[HSE03] BiSr2SbO4BrCl (Pm) (remark: doubtful: it includes the strain energy of another functional's geometry): ΔE_mix vs. Pm Sr2Sb2O4BrCl and Pm Sr2Bi2O4BrCl = -1.043 meV per atom